First-principles data

At the DFT (PBEsol) level, CaCrCl5 in C2/c (no spin) shows a cell volume per atom of 23 Å3/atom.
According to DFT (LDA), W2SeTe3 in P-6m2, hexagonal (P3m1 order with 15% unlike pairs) has a direction-averaged hole mass mh (harmonic mean) of 0.553 m₀.
According to PBEsol+D3(BJ), a two-dimensional crystal of CdZnBr4 (on the lattice of CdZnCl4) has an electron affinity of 3.0 eV.
At the DFT (PBEsol) level, InAlSb2 in P-4m2 (+2% biaxial strain in the (110) plane) shows a theoretical minimum direct band gap of 0.234 eV.